Simulation summary

formula	symmetry	system	method	remark	ΔE_sub [eV]
CaZn2As2	P-3m1, trigonal	Mg incorporated on the Zn sublattice, 1 out of 12	DFT (PBE)	-	-0.72
Bi2InSbS2Te4	-	Zr incorporated on the Bi sublattice (site 2 of 2) in a sheet, 1 out of 4	r²SCAN+rVV10	doubtful: it includes the strain energy of another functional's geometry	-2.40
gallium(III) nitride	-	O incorporated on the N sublattice, -0.75% biaxial strain in the (0001) plane, 1/18 doping	MACE-MPA-0 (machine-learned potential)	-	-1.85
ZrSiC2	R3m, rhombohedral	N incorporated on the C sublattice (next to 1 Si), +3.6% biaxial strain in the (0001) plane (indexed on the ordered cell), 1 in 14	SevenNet-l3i5 (machine-learned potential)	-	-3.36